r2SCAN+SOC run on O₈SrTe₃ (P4₂/m), conduction-band electrons finished: 600 K Seebeck coefficient when doped to 1e+18 carriers per cubic centimeter = -641 μV K⁻¹, 600 K Seebeck coefficient when doped to 1e+19 carriers per cubic centimeter = -444 μV K⁻¹, 600 K Seebeck coefficient when doped to 1e+20 carriers per cubic centimeter = -252 μV K⁻¹, 600 K Seebeck coefficient when doped to 1e+21 carriers per cubic centimeter = -99 μV K⁻¹
r2SCAN+U run on ZnMnTeO6 (P-31c) finished: E above hull = 0.0 meV per atom, calculated density = 5.92 g/cm³, formation enthalpy with spin-orbit coupling = -1.519 eV/atom